Computed values

Task: estimate the r²SCAN+SOC result for Sc₈C₃Se₃O [R-3m, No. 166].
Answer: density of states within about 0.4 eV of the Fermi energy 0.360 states/eV per atom